Computed values

According to DFT-PBEsol, a Cl-for-Br substitution (site 2 of 2) in Br6 K2 Rb1 Sb1 (R3) (substituted fraction x = 1/18) has a substitution energy of -0.24 eV. At the DFT-PBEsol level, Bi substituting for Sb (site 4 of 5) in In7PAsSb5 (P1) (1 in 10) shows a substitution energy of 0.32 eV. According to DFT-r2SCAN, a substitutional Ta impurity at the Zr site in ZrCrNi<sub>4</sub> (F-43m) (1 out of 4) (remark: not the ground state) has a substitution energy of 0.70 eV. At the r²SCAN+SOC level, Tl substituting for In (site 2 of 3) in Ag3CuIn4Te8 (P-4) (1 in 8) (remark: doubtful: it includes the strain energy of another functional's geometry) shows a substitution energy of 0.82 eV. According to SCAN, a substitutional Cd impurity at the Mo site in scheelite-type BaMoO<sub>4</sub> (1 out of 4) (remark: doubtful: it includes the strain energy of another functional's geometry) has a substitution energy of 12.02 eV. At the PBEsol+D3(BJ) level, a substitutional In impurity at the Zn site in Zn<sub>2</sub>SiO<sub>4</sub>-II (1 out of 12) (remark: doubtful: it includes the strain energy of another functional's geometry) shows a substitution energy of 1.48 eV. According to r²SCAN+D3(BJ)-ATM, a substitutional Sn impurity at the Si site in Ti<sub>3</sub>SiN<sub>2</sub> (P6<sub>3</sub>/mmc) (1 out of 8) has a substitution energy of 0.93 eV. According to PET-OMat-S (machine-learned potential), Ge substituting for In (site 1 of 2) in ScInO3 (R3) (1 in 8) has a substitution energy of 0.96 eV. At the DFT-HSE06 level, a substitutional In impurity at the Ga site in BaMnGa<sub>2</sub>Ge (P2/m) (1 out of 12) shows a substitution energy of 0.52 eV. According to SOGGA, a substitutional Ga impurity at the Si site in SrZnSi (P6<sub>3</sub>/mmc) (1 out of 8) (remark: doubtful: it includes the strain energy of another functional's geometry) has a substitution energy of 0.48 eV. At the DFT (LDA) level, a substitutional N impurity at the C site (site 3 of 5) in Si<sub>6</sub>C<sub>5</sub>Ge (Pm) (1 out of 10) (remark: doubtful: it includes the strain energy of another functional's geometry) shows a substitution energy of -0.87 eV. At the MACE-MPA-0 (machine-learned potential) level, a substitutional Li impurity at the Cu site in L12 AuCu<sub>3</sub> (1 out of 24) shows a substitution energy of -0.66 eV. According to MACE-MPA-0 (machine-learned potential), a substitutional Bi impurity at the Sn site (next to 1 Ge and 3 Sn) in Sn<sub>5</sub>Ge<sub>7</sub> (P3) (1 out of 15) has a substitution energy of 0.41 eV. According to vdW-DF-C09, a substitutional Zn impurity at the Mg site in Mg<sub>2</sub>Pt<sub>9</sub>Ag (P4/mmm) (1 out of 4) (remark: doubtful: it includes the strain energy of another functional's geometry) has a substitution energy of 0.91 eV. At the r²SCAN+SOC level, a substitutional Ta impurity at the Hf site (site 2 of 2) in HfAs (R3m) (1 out of 14) (remark: doubtful: it includes the strain energy of another functional's geometry) shows a substitution energy of 1.69 eV. According to PBEsol+D3, a substitutional As impurity at the Si site in ZnSiO<sub>3</sub> ilmenite (1 out of 8) (remark: doubtful: it includes the strain energy of another functional's geometry) has a substitution energy of 6.10 eV. At the DFT (LDA) level, Sb substituting for S (site 3 of 4) in MgMo3S4 (P-1) (1 in 16) (remark: doubtful: it includes the strain energy of another functional's geometry) shows a substitution energy of 2.69 eV. According to DFT-HSE06, a substitutional C impurity at the Se site (site 1 of 2) in Pd<sub>3</sub>CuSe<sub>6</sub> (R3) (1 out of 24) has a substitution energy of 4.42 eV. At the SG4 level, a substitutional Ga impurity at the Sn site in L12 Pt<sub>3</sub>Sn (Pm-3m) (1 out of 8) (remark: doubtful: it includes the strain energy of another functional's geometry) shows a substitution energy of -0.17 eV. According to r²SCAN+rVV10, a substitutional Ga impurity at the Al site (next to 3 As and 1 Sb) in In<sub>5</sub>Al<sub>2</sub>As<sub>4</sub>Sb<sub>3</sub> (Cm) (1 out of 6) (remark: doubtful: it includes the strain energy of another functional's geometry) has a substitution energy of 0.31 eV. According to MACE-MPA-0 (machine-learned potential), Sn substituting for Cu in Cu2SiS3 (Cmc21) (1 in 12) has a substitution energy of 1.44 eV. According to DFT-PBEsol, O substituting for F (6-fold site) in K2ZnF4 (I4/mmm) (1 in 20) has a substitution energy of 3.83 eV. At the SevenNet-l3i5 (machine-learned potential) level, a substitutional Ge impurity at the Ga site in TiPt<sub>2</sub>Ga (Pmmn) (1 out of 8) shows a substitution energy of 0.51 eV. At the r²SCAN+rVV10 level, a substitutional Te impurity at the P site in KZnP (P6<sub>3</sub>/mmc) (1 out of 8) shows a substitution energy of 0.76 eV.